Calculated properties

PBEsol run on SiO₂(101) (α-cristobalite, 4.9 single silanols/nm²), band of the bend of OH bonded to Si (mixed with the Si-O stretch of OH bonded to Si; motion of the slab's own bonds; the higher in wavenumber of 2 such; 2 modes per cell) at the reacting site before the step O-SiMe3* + Sn(NMe2)4 → O-Sn(NMe2)3* + SiMe3(NMe2) (earlier: SiMe3(NMe2) binds at O-H and loses NMe2 as HNMe2), 1.6 nm² cell (remark: such values missed their lab check in r2SCAN+rVV10) finished: intensity-weighted centroid of the harmonic frequencies = 971 1/cm
LDA run on a 6-layer stack of WSe2 in AbA BcB CaC BcB CaC BcB stacking, sites lettered from the bottom, anions in capitals (remark: not checked against measurements; the LDA lacks long-range dispersion) finished: binding energy per interface between layers = 12.44 meV/Å^2
rev-vdW-DF2 run on Ir(acac)(CO)2 adsorbed on Ir(211) precovered with 5.5 H per nm², 1.82 nm² cell, acac: acetylacetonate (remark: this method missed its lab check on clean surfaces; an adsorbed state may be short-lived) finished: E_ads (negative if bound) = -2.86 eV, change in adsorption energy relative to the clean surface (positive = weaker binding) = 1.50 eV
r²SCAN+rVV10//rev-vdW-DF2 run on the reaction Ru(EtCp)(dmpd)* → Ru(EtCp)* + dmpd* on Ru(10-15) precovered with 5.9 CO per nm², 1.69 nm² cell, dmpd: 2,4-dimethylpentadienyl (remark: the same calculation in rev-vdW-DF2 missed its lab check on clean surfaces' barriers; the barrier may be too high, as the path starts above the reactants' lowest state; only an estimate, as no saddle converged) finished: activation energy (Ea) relative to the adsorbed reactant state = 0.50 eV
r2SCAN run on vacant Si site near the interface of Al₂O₃ on 4H-SiC(0001), 5.9 Å into the 4H-SiC from interface 1, the Si face, (0001), of 4H-SiC against Al2O3, at a site bonded to 4 C, Fermi level at the VBM of 4H-SiC, against Si (remark: one site in one model; not checked against measurements) finished: formation energy, charge state -1 = 8.59 eV, formation energy, charge state -2 = 10.62 eV, formation energy, charge state -3 = 12.96 eV, formation energy, charge state -4 = 15.79 eV
HSE06 on r²SCAN geometries run on amorphous phase of In-Ga-Zn-O with 5:1:6 cation stoichiometry, In atom (with a share of the trapped electrons; neighbours O at 2.10, 2.29 and 2.31 Å; nearest metal In at 3.26 Å; 1.68 Å from the defect) at an O vacancy with one H 3.2 Å away (charge -1; as H on metal; the missing O was bonded to 1 In, 1 Ga and 1 Zn; the metals nearest to the vacant site are In at 1.7 Å, In at 2.0 Å, In at 2.3 Å, Zn at 2.3 Å and Zn at 3.7 Å) (remark: such values missed their lab check, which had only other elements; a learned potential made the glass; the structure isn't a minimum in HSE06; metals trap two of the electrons, and in HSE06 such forms are almost never as stable as charge +1) finished: ¹¹⁵In quadrupole coupling C_Q (eQV_zz/h) = -275 MHz, asymmetry parameter η of the electric field gradient tensor = 0.75
rev-vdW-DF2 run on bare Ta(110), ordered monolayer of the sulfonic acid C8H18O3S (R-SO3H → RSO3* + ½ H2, R = octyl), 4.35 molecules per nm², 1 per cell (remark: this kind of calculation missed its lab check; such tilts were far too large) finished: cant angle of the chains from the surface normal = 36 °
ωB97M-V/SMD//B3LYP-D4 run on Si(OH)₂F-NHSiH₃ cluster (model of silicon nitride) at the second transition state of aqueous Si-N cleavage by HF₂⁻ with NH₄⁺, 3 further explicit waters, etchant at 1 mol/L, its parts already together, associative path; at this point: H transfer finished: Wiberg bond index (WBI) for the Si-N bond to the departing group = 0.59, IAO atomic charge at the Si centre = 1.92 e, net atomic charge of the leaving N from IAO population analysis = -1.09 e
HISS run on As–As bonded As dangling bond with two further Ga back-bonds, close to the Al₂O₃-on-As-terminated GaAs(001) interface, 1.2 Å into the GaAs from interface 1, the upper As-terminated (001) face of GaAs against Al2O3, total charge 0, reaction: As-H → bare As + H in a nearby bond (remark: one path at one site in one model; the bonds that change differ from those named; an end point may not be fully relaxed; the path dips below its end; the products have a lower arrangement; not checked against measurements) finished: EFS − EIS = 0.54 eV
LAK on r²SCAN geometries run on amorphous In-Zn oxide (In:Zn = 5:1), O atom (bonded to 2 In and 2 Zn; 3.12 Å from the defect) at an O vacancy holding one H (charge -1; as H on metal; the missing O was bonded to 4 In; nearest metals In at 1.9 Å, In at 2.0 Å, In at 2.3 Å, In at 2.9 Å and Zn at 3.7 Å) (remark: such values missed their lab check; a learned potential made the glass; it may ionize in a larger cell; metals trap two of the electrons, and in HSE06 such forms are almost never as stable as charge +1) finished: nuclear quadrupole coupling constant C_Q of ¹⁷O = 1.90 MHz
r²SCAN ΔSCF on r²SCAN+rVV10 geometries run on pristine Co(0001), surface Co atom (bonded to 9 Co, and to Ti of the adsorbate; level with the adsorbate-free surface's top heavy atom; one of 2 alike) beside the adsorbed product of the step Ti(NMe2)4 → Ti(NMe2)3* + NMe2*, coverage 1.19 per nm² (remark: its lab check passed, but had no case like this; the product may have lower forms; about the mean of a spin-split line) finished: XPS chemical shift of Co 2p3/2 from the substrate component = -0.01 eV, Co 2p3/2 BE shift from the substrate line (initial-state part only) = -0.14 eV, relaxation contribution to the Co 2p3/2 chemical shift with respect to the substrate peak = 0.13 eV
r²SCAN on HSE06 geometries run on m-ZrO₂, complex formed by Zr-site Si and Zr-site Ga (SiZr–GaZr), charge 0, spin 1/2, about C1 symmetry, nucleus: Zr with 7 O at 2.04 to 2.36 Å, 2.16 Å from the atom with the most spin (remark: a lower, rearranged state exists) finished: ⁹¹Zr quadrupole coupling constant CQ = 28.6 MHz, Voronoi spin population of the atom = -0.005 electrons
HSE06 on r²SCAN geometries run on amorphous InZnO_x (In/Zn = 1/3), Zn atom (bonded to 4 O; to 5 O without the defect; 3.93 Å from the defect) at an O vacancy with one H 4.1 Å away (charge -1; as H on metal; the missing O was bonded to 1 In and 3 Zn; the metals nearest to the vacant site are In at 1.4 Å, Zn at 1.8 Å, Zn at 2.1 Å, Zn at 2.7 Å and Zn at 3.3 Å) (remark: such values missed their lab check; a learned potential made the glass; it may ionize in a larger cell; metals trap two of the electrons, and in HSE06 such forms are almost never as stable as charge +1; the sign means little, as η is near 1) finished: nuclear quadrupole coupling constant C_Q of ⁶⁷Zn = -17.8 MHz
PBE0-D3(BJ)/SMD//B3LYP-D4 with no outer waters run on the aqueous conversion of [Fe(C6H15NO3)(H2O)5]³⁺ (octahedral, sextet, ligand bound by 1 alcohol O, protonated at alcohol O ×2 and amine N) to [Fe(C6H15NO3)(H2O)4]³⁺ (octahedral, sextet, ligand bound by 1 alcohol O and 1 alcohol OH, protonated at alcohol O, amine N and coordinated alcohol O), balanced by liquid water; ligand, in any protonation state: triethanolamine (remark: not checked against measurements) finished: change in standard Gibbs free energy at 25 °C = 19.7 kJ/mol
DD-RSH-CAM run on InAl₃As₄ (P4̄3m), Ar interstitial defect (Arᵢ), an ordered alloy finished: Ar–Al nearest-neighbour bond length for charge +2 = 2.57 angstrom, Ar–Al nearest-neighbour bond length for charge 0 = 2.64 angstrom
HSE06 run on rutile SnO2 (P42/mnm), Nb on Sn's site next to Zn on Sn's site, charge +1, spin 1, about C1 symmetry, nucleus: Sn with 6 O at 2.01 to 2.17 Å, 2.17 Å from the atom with the most spin, mean of 2 alike (remark: the isotropic part lacks core polarization) finished: smallest-magnitude principal value of the ¹¹⁹Sn hyperfine tensor = 65.0 MHz, intermediate-magnitude principal component of the tin-119 hyperfine interaction = 67.3 MHz, largest-magnitude principal value of the ¹¹⁹Sn hyperfine tensor = 74.9 MHz
HSE06 run on beta-Si₃N₄, Fe interstitial defect (Feᵢ), in its lowest form at each charge (remark: not checked against measurements) finished: relaxation volume at charge +2, Fermi level at the top of the valence band = 2.2 Å^3, relaxation volume ΔV_rel of the +2 charge state, Fermi energy at the conduction band edge = 6.6 Å^3
LAK on r²SCAN geometries run on amorphous Ga-Zn oxide (Ga:Zn = 1:2), O atom (bonded to 2 Ga and 2 Zn; 3.77 Å from the defect) at an O vacancy (charge +2; the missing O was bonded to 1 Ga and 3 Zn; nearest metals Zn at 2.1 Å, Ga at 2.3 Å, Zn at 2.5 Å, Zn at 2.7 Å and Zn at 2.9 Å) (remark: such values missed their lab check; a learned potential made the glass; includes a lasting rearrangement of the glass) finished: nuclear quadrupole coupling constant C_Q of ¹⁷O = 2.53 MHz
rev-vdW-DF2 with HSE06 band edges run on MgAl₂O₄ spinel, Pd interstitial defect (Pdᵢ), with the pure elements as reservoirs (remark: a lower state may be missing; not checked against measurements) finished: energy of defect formation with the Fermi level at the gap centre = 7.37 eV, energetically most favorable charge state, Fermi level halfway between VBM and CBM = 1 e
ωB97X-D3(BJ) run on the gas-phase protolysis VCl4 + (CH3)2NNH2 → V(CH3N(CH3)NH)Cl3 + HCl finished: ΔS‡ (298 K, 1 bar, doublet path, vs. separated reactants) = -179.3 J/(mol K), zero-point energy of the doublet transition state relative to the separated reactants = -7.3 kJ/mol
r²SCAN with a full core hole run on amorphous In-Zn oxide (In:Zn = 1:1), O atom (neighbours Zn at 1.96 Å (which has 4 O), In at 2.11 Å (5 O), In at 2.17 Å (4 O), In at 2.37 Å (6 O); 2.52 Å from the defect) at an O vacancy (charge +2; the missing O was bonded to 4 In; nearest metals In at 2.2 Å, In at 2.3 Å, In at 2.4 Å, In at 2.8 Å and Zn at 3.2 Å), 1 eV broadening, energy scale calibrated to ZnO's measured peak (remark: not checked against measurements; a learned potential made the glass) finished: oxygen K-edge photoabsorption cross section at peak 1 of 3 = 0.99 Mb, O K-edge XAS peak cross-section (peak 2 of 3) = 0.74 Mb, O K-edge NEXAFS cross section at the 3rd of 3 maxima = 0.49 Mb
BEEF-vdW on rescaled rev-vdW-DF2 geometries run on F absorbed interstitially beneath the Si-terminated (101̄1) surface of hexagonal MoSi₂, 1.4 F atoms/nm², most stable site up to 2.15 Å deep (remark: the same calculation in rev-vdW-DF2 missed its lab check on pure metals) finished: F absorption energy relative to gas-phase HF − ½ H₂ (negative = exothermic) = 3.51 eV, E − E(F on surface) = 4.72 eV
r²SCAN ΔSCF on r²SCAN+rVV10 geometries run on bare monoclinic HfO2(001), C atom (bonded to 3 H and Si; one of 3 alike) of intact adsorbed SiMe4, coverage 0.95 per nm² (remark: its lab check passed, but had no case like this; the surface is metastable, as it has a lower form) finished: C 1s core ionization energy (relative to the vacuum level of the surface with no adsorbate, calibrated using one experimental peak) = 289.67 eV
HSE06 run on sphalerite (ZnS), N diffusing interstitially, path: the lowest for long-range travel, charge -1 (remark: a rival form or path lies close; not checked against measurements) finished: ΔP_min, lowest principal value of the transition-state elastic dipole tensor less the orientational average of the ground-state one (P > 0 for expansion) = -4.0 eV, middle eigenvalue of ΔP = P_saddle − ⟨P_ground state⟩, with ⟨ ⟩ the average over orientations (positive for lattice expansion) = 1.1 eV, highest principal value of the activation elastic dipole tensor (saddle point minus orientation-averaged ground state, positive for expansion) = 4.2 eV